ordered Cd₀.₂Zn₀.₈S [No. 160], +3.6% [0001]/[112̄0] shear strain; DFT-PBEsol (remark: without LO-TO splitting); highest optical phonon frequency at Γ 342 1/cm
Fr₃LuF₆ [No. 87]; DFT-PBEsol (remark: without LO-TO splitting); highest optical phonon frequency at Γ 468 1/cm